Calculated properties

| Crystal | Case | Method | Remark | net areal density of Rh atoms added per cycle at 400 °C [atoms/nm²] |
|---|---|---|---|---|
| rhodium thermal ALD on Rh(111), metal precursor [RhCl(PF3)2]2, co-reactant (CH3)2NNH2 | doses: 10 Pa for 2 s then 100 Pa for 10 s, with 5 s purges | a mean-field microkinetic model on rev-vdW-DF2 (worse than guessing on published processes) | this model missed its lab check; whether it grows is reversed if a metal atom can join or leave the film with one halogen; unlimited, CVD-like growth from an endless supply of gas, with solid Rh2P favoured; not yet steady | 2.2 |